Crystal & Symmetry & Case & Theory & Magnetic moment [μB per atom] \\
\hline
MoO$_8$VW$_2$ & Cmm2 & (010) surface plane, film thickness 10.2 Å & DFT-LDA & 0.06 \\
Eu$_2$O$_2$S & P$\bar{3}$m1 & (11$\bar{2}$0) surface plane, film thickness 5.8 Å & hybrid DFT (HSE06) & 2.40 \\
Al$_5$CoCu$_2$Ni$_2$ & P4mm & (110) surface plane, film thickness 6.1 Å & hybrid DFT (HSE06) & 0.14 \\
FeRh4ZnPb2 & P4/mmm & - & vdW-DF-cx & 0.49 \\
Co$_3$IrNi$_2$ & P3m1 & (11$\bar{2}$0) surface plane, film thickness 3.8 Å & DFT (PBEsol) & 1.32 \\
Mn$_2$S$_6$Ti & C2/m & 2D form, 2 ML & rVV10 & 0.65 \\
Fe9PtPd2 & P-3m1 & - & DFT (r2SCAN) & 2.25 \\
Cr2Te2BrI & Pmm2 & - & DFT-LDA & 1.02 \\
AlFe$_2$Zn & I$\bar{4}$m2 & (100) surface plane, film thickness 5.4 Å & DFT (PBEsol) & 1.12 \\
BrCoSe & Pmmn & - & rVV10 & 0.03 \\
Co8Fe4Si3Ge & P4/mmm & - & DFT (r2SCAN) & 1.45 \\
Co3NiPt4 & P1 & - & DFT (r2SCAN) & 1.05 \\